DFT results

Calculations on LaKS2 (space group P63/mmc, No. 194) with r2SCAN+rVV10 yield a lowest optical vibration at Γ of 39 cm⁻¹, a highest vibration at Γ, with the longitudinal shift of 294 cm⁻¹, a lowest polar vibration of 154 cm⁻¹ and a static birefringence of 0.98.
With r2SCAN+rVV10, we obtain for NaAlSe2 (space group Fdd2) a lowest optical vibration at Γ of 59 cm⁻¹, a highest vibration at Γ, with the longitudinal shift of 431 cm⁻¹ and a mean frequency of the polar vibrations of 126 cm⁻¹.
With r2SCAN+rVV10, we obtain for wolframite-type MoZnO4 a lowest optical vibration at Γ of 97 cm⁻¹, a highest vibration at Γ, with the longitudinal shift of 903 cm⁻¹ and a mean frequency of the polar vibrations of 201 cm⁻¹.
With r2SCAN+rVV10, we obtain for PbZrF6 (space group P2/c) a lowest optical vibration at Γ of 35 cm⁻¹, a highest vibration at Γ, with the longitudinal shift of 602 cm⁻¹ and a least principal static permittivity of 13.17.
Calculations on Tl2Te3 (space group Cc, No. 9) with r2SCAN+rVV10 yield a lowest optical vibration at Γ of 17 cm⁻¹ and a highest vibration at Γ, with the longitudinal shift of 153 cm⁻¹.
Calculations on Y2LaSi (space group R-3m, No. 166) with DFT-PBEsol yield a lowest optical vibration at Γ of 40 cm⁻¹, a highest vibration at Γ, without the longitudinal shift of 316 cm⁻¹ and a frequency of La in step with its own copies of 46 cm⁻¹.
Calculations on InI (space group Cmcm, No. 63) with r2SCAN+rVV10 yield a lowest optical vibration at Γ of 20 cm⁻¹ and a highest vibration at Γ, with the longitudinal shift of 110 cm⁻¹.
Calculations on Sn12As2P7 (space group P3m1, No. 156) with DFT (r2SCAN) yield a lowest optical vibration at Γ of 17 cm⁻¹ and a highest vibration at Γ, without the longitudinal shift of 235 cm⁻¹.
Calculations on TlAuCl4 (space group I41/a) with r2SCAN+rVV10 yield a lowest optical vibration at Γ of 25 cm⁻¹ and a highest vibration at Γ, with the longitudinal shift of 350 cm⁻¹.
With r2SCAN+rVV10, we obtain for LuCl3 (space group C2/m) a lowest optical vibration at Γ of 50 cm⁻¹ and a highest vibration at Γ, with the longitudinal shift of 281 cm⁻¹.
With r2SCAN+rVV10, we obtain for SrLiN (space group P42/mmc, No. 131) a lowest optical vibration at Γ of 119 cm⁻¹, a highest vibration at Γ, with the longitudinal shift of 653 cm⁻¹ and a mean frequency of the polar vibrations of 286 cm⁻¹.
Calculations on KPt2S3 (space group R-3m) with r2SCAN+rVV10 yield a lowest optical vibration at Γ of 53 cm⁻¹ and a highest vibration at Γ, with the longitudinal shift of 356 cm⁻¹.
Calculations on TlKTe2 (space group P-6m2, No. 187) with r2SCAN+rVV10 yield a lowest optical vibration at Γ of 32 cm⁻¹ and a highest vibration at Γ, with the longitudinal shift of 177 cm⁻¹.
Calculations on Ge2Sb2TeSe2S2 (space group P-3m1, No. 164) with r2SCAN+rVV10 yield a lowest optical vibration at Γ of -58 cm⁻¹ and a highest vibration at Γ, with the longitudinal shift of 261 cm⁻¹.
Calculations on Au3RbCs2P2 (space group R-3m, No. 166) with r2SCAN+rVV10 yield a lowest optical vibration at Γ of 37 cm⁻¹ and a highest vibration at Γ, with the longitudinal shift of 325 cm⁻¹.
Calculations on LaLiAs2 (space group P4/nmm, No. 129) with DFT (r2SCAN) yield a lowest optical vibration at Γ of -206 cm⁻¹ and a highest vibration at Γ, without the longitudinal shift of 405 cm⁻¹.